DFT results

Crystal; Symmetry; Theory; Calculated band gap [eV]; measured
Rb2LiAs7; R3; HSEsol; 2.19; -
LiAg3Mn2O6 (lithium silver manganese oxide); C2/m; PBE; 1.21; -
La2Mg9Sb8; C2; r2SCAN+rVV10; 0.72; -
IrBeB (iridium beryllium boride); P63mc; r2SCAN; 0.00; -
ZnBe2MoN4 (zinc beryllium molybdenum nitride); P21; HSE06; 3.29; -
RbZnSb (rubidium zinc antimonide); P213; HSE06; 1.35; -
As2O3; F-43m; r2SCAN+D4; 0.00; As2O3 (phase not stated): band gap 4.0 eV
RbCdCl3 (rubidium cadmium chloride); Pnma; HSE06; 5.12; -
Mn2O3; R-3; PBE; 0.58; Mn2O3 (ζ, perovskite, P-1): band gap 0.45 eV (direct)
Na2CdO2 (sodium cadmium oxide); Pbcn; HSE06; 2.36; -
tavorite LiFe(SO4)F; P-1; r2SCAN+U; 3.36; -
LiCuF4 (lithium copper fluoride); I4/mcm; HSE06; 3.71; -
Na2HgSiS4; I-4; DD-RSH-CAM with spin-orbit coupling; 4.07; -
chalcopyrite-type LiPN2; -; HSE06; 5.13; -
ZrNb3B5 (zirconium niobium boride); Cmcm; PBE; 0.00; -
Nb5TcSi2 (niobium technetium silicide); I4/mcm; r2SCAN; 0.00; -
Zr3Te4I4; P3m1; HSE06; 1.22; -
PbMo6S8 Chevrel phase; -; r2SCAN; 0.00; -
RbSrBr3; Pnma; HSE06; 5.82; -
NaGd3N2F4; C2/m; PBE; 1.94; -
PtScF6 (platinum scandium fluoride); P-1; r2SCAN; 1.40; -
Zr4AlAs (zirconium aluminum arsenide); I422; r2SCAN; 0.00; -
Hg3Au2S4 (mercury gold sulfide); I222; r2SCAN+rVV10; 1.43; -
Li5Fe3O8 (lithium iron oxide); P1; r2SCAN+U; 0.61; -